DFT results

mBEEF predicts that Li3UO4 (P2/c) has a net moment of 0.1 μB per atom. TM predicts that MnFePt$_2$Ni$_2$ (P2) has a net moment of 0.0 μB per atom. DFT-PBEsol predicts that Ce$_3$Pt$_4$Ge$_2$Si$_2$ (Immm) has a net moment of 0.0 μB per atom. vdW-DF-cx predicts that FeZnPb$_2$O$_6$ (R3) (-1.5% [0001] uniaxial strain) has a net moment of 0.4 μB per atom. AM05 gives H$_6$VO$_3$F$_3$ (R3m) a net moment of 0.2 μB per atom. DFT-r2SCAN predicts that RbCoO$_6$I (P312) has a net moment of 0.1 μB per atom. DFT-PBEsol predicts that V$_5$Ge$_3$ (P6$_3$/mcm) (+2% uniaxial deformation along [1$\bar{1}$00], cell otherwise fixed) has a net moment of 0.1 μB per atom. DFT-HSE06 gives C15 LaFe$_2$ (Fd$\bar{3}$m) a net moment of 1.7 μB per atom.